Simulation summary

HfO4Zr in Pc, O-site S, at an O site coordinated by 2 Hf and 2 Zr (mean distance 2.19 Å), magnetic moment 1 μB in charge state +5 and 0 μB in charge state +4, metastable configuration in charge state +4 / DD-r2SCAN (remark: it has rearranged away from the named sites; one charge is never the lowest (negative U); an unsure charge correction; a lower structure may be missing; such values missed their lab check) / vertical emission energy for radiative capture of an electron by the defect in charge state +5 2.57 eV